compound  symmetry  case  functional  mean outward NN displacement Δr around the defect [Å]  max. displacement of host atoms [Å]
In2Ga2S3Se  P3m1  neutral missing In atom (VIn) (next to 1 Ga and 3 S), supercell of 32 atoms  PBE+D3(BJ)  -0.383  1.689
Sn2SSe  Pmn2_1  neutral antisite S on the Se sublattice (SSe), supercell of 32 atoms  rVV10  -0.089  0.095
GaAlAs2  P3m1  neutral Al vacancy (site 2 of 3), 48-atom cell  PBEsol  -0.178  0.237
Sn4As3P  Pm-3m  neutral As vacancy, 32-atom cell  PBE  0.001  0.013